crystal  space group  functional  remark  result
monoclinic In2Ga2Se3Te  Pm  AK13  -  mean electronic relative permittivity 6.433; long-wavelength refractive index (mean over directions) 2.536
trigonal CdZnS2  P3m1  DFT (PBEsol)  -  mean electronic relative permittivity 6.192; long-wavelength refractive index (mean over directions) 2.488
Au3Al3SeS5  Cm  DFT (PBEsol)  -  mean electronic relative permittivity 8.232; long-wavelength refractive index (mean over directions) 2.869
orthorhombic GaAl4P4As  Imm2  DFT (PBEsol)  doubtful  mean electronic relative permittivity 9.040; long-wavelength refractive index (mean over directions) 3.007
tetragonal Al2GeTe  I-42d  DFT (PBEsol)  doubtful  mean electronic relative permittivity 11.87; long-wavelength refractive index (mean over directions) 3.446
rhombohedral Lu8O8H3F5  R3m  DFT (PBEsol)  -  mean electronic relative permittivity 3.994; long-wavelength refractive index (mean over directions) 1.998; birefringence (extraordinary less ordinary index) -0.040
triclinic Y3In3Se2S4  P1  r2SCAN meta-GGA  doubtful: this method may have relaxed the cell to another structure than the given one  mean electronic relative permittivity 7.280
SrYAuSe3  Cmcm  DFT (PBEsol)  doubtful  mean electronic relative permittivity 8.835; long-wavelength refractive index (mean over directions) 2.973
Mg7ZnSeTe7  Pmm2  DFT (PBEsol)  -  mean electronic relative permittivity 5.909; long-wavelength refractive index (mean over directions) 2.431
tetragonal Cs2HfCl5I  I4mm  DFT (PBEsol)  -  mean electronic relative permittivity 3.184; long-wavelength refractive index (mean over directions) 1.784; birefringence (extraordinary less ordinary index) 0.034